crystal; symmetry; system; functional; remark; result
Pd2Pt4V; C2/m, No. 12; neutral vanadium on the Pt site (next to 3 Pd, 8 Pt and 1 V), 28-site supercell; SG4; -; electronic DOS in a window of about ±0.4 eV centered on the Fermi energy 0.994 states/eV per atom
MnBa3Sb2O9; P-3m1, No. 164; point defect Mo_{Sb}, 1/4 substitution; DFT (PBEsol); -; "electronic DOS in a window of about ±0.4 eV centered on the Fermi energy 0.207 states/eV per atom; electron spin polarization in an energy window around E_F -4.96 %; total magnetization of the cell 8.881 μB; maximum site-projected spin moment 4.150 μB"
rutile GeO2; P4_2/mnm, No. 136; point defect B_{Ge}, 12.5% B doping; DFT (PBEsol); doubtful: the moment doesn't fit the electron count, so bands are partly filled on this k-mesh; "total magnetization of the cell 0.644 μB; maximum site-projected spin moment 0.148 μB"
CsLiCu2Br4; I222; (001) surface, 13.5 Å film; HSE06 hybrid DFT; -; conduction band minimum below the vacuum level 2.50 eV
Au5Ag5Al2; C2/m; Hg substituting for Al, 1 in 6; HSE06 hybrid DFT; -; substitution energy 0.67 eV
AlGa2YN4; Pmm2, No. 25; neutral point defect V_{Ga}, 32-atom simulation cell, with respect to the elemental phases; r2SCAN+D3(BJ)-ATM; -; energy of formation 6.62 eV
GeSi5C5Sn; P3; As substituting for C (site 2 of 3), 1 in 30; HSE06 hybrid DFT; doubtful: it includes the strain energy of another functional's geometry; substitution energy 2.81 eV
Na3LiMn2Br4Cl4; Pm; -; r2SCAN meta-GGA; doubtful; reciprocal of the direction-averaged inverse hole effective mass 1.902 m_e
ordered Cd0.5Hg0.5S0.5Te0.5; I2_12_12_1, No. 24; point defect Bi_{Hg}, 1/8 substitution; r2SCAN meta-GGA; -; "a 6.327 angstrom; unit cell dimension b 6.300 angstrom; c 12.45 angstrom; mean distance between the dopant and its 4 nearest neighbours 2.877 angstrom; volumetric strain based on volume per atom 2.357 %"
(010) Ti2N2S surface; Cmc2_1, No. 36; 8.9 Å thick film; DFT (PBEsol); -; specific surface energy 1.25 J m⁻²
GeBi2Se4; R3m; -; r2SCAN+rVV10; -; formation energy -0.33 eV atom⁻¹
TiMnF6; Fm-3m, No. 225; -; r2SCAN meta-GGA; -; atomic volume 15.5 Å^3/atom
ordered Ta1.5Nb1.5S4; Pm, No. 6; -; rMS-RPBEl; doubtful: it includes the strain energy of another functional's geometry; formation energy -0.98 eV atom⁻¹
Zn2Au2Ba3As4; P-3m1, No. 164; point defect Co_{Au}, 1/6 substitution; SOGGA; doubtful: the moment doesn't fit the electron count, so bands are partly filled on this k-mesh; "total magnetization of the cell 1.556 μB; maximum site-projected spin moment 1.299 μB"
NiMnGe; Cmcm, No. 63; -; DFT (PBEsol); -; "electronic DOS in a window of about ±0.4 eV centered on the Fermi energy 0.688 states/eV per atom; electron spin polarization in an energy window around E_F -16.17 %; maximum site-projected spin moment 2.602 μB"
InLa4Cl5; C2/m, No. 12; neutral point defect V_{La} (next to 4 Cl and 2 In), 30-atom simulation cell, with respect to the elemental phases; DFT (PBEsol); -; energy of formation 1.41 eV
ordered Cs0.5Rb0.5InO; Cm, No. 8; -; r2SCAN+D3(BJ)-ATM; -; atomic volume 26.2 Å^3/atom
Zn4Mg2S5N; Cm, No. 8; near configuration; r2SCAN meta-GGA; -; energy of the pair relative to the two isolated defects -0.011 eV
Sn3Ge4S3Te4; Cm, No. 8; point defect As_{Te} (site 1 of 4), 8.33% As doping; HSE06 hybrid DFT; -; "computed widest gap in the density of states around E_F 0.489 eV; computed energy separation between the highest filled and lowest empty states 0.000 eV"
rock-salt CdTe; -; -; r2SCAN meta-GGA; -; electronic DOS in a window of about ±0.4 eV centered on the Fermi energy 0.461 states/eV per atom
InAu2Ca; P6_3/mmc, No. 194; -; optB88-vdW; doubtful: it includes the strain energy of another functional's geometry; formation energy -0.66 eV atom⁻¹
InSr2Ba; P4mm, No. 99; -; r2SCAN meta-GGA; -; atomic volume 47.4 Å^3/atom
Al5Ni; I4/mcm, No. 140; neutral point defect Al_{Ni}, 48-site supercell, μ_Ni at the Ni-rich limit; TPSS; doubtful: it includes the strain energy of another functional's geometry; energy of formation 3.05 eV
(010) In4Au5Co surface; Cm, No. 8; 8.8 Å thick film; HSE06 hybrid DFT; -; net magnetization 0.20 μB/atom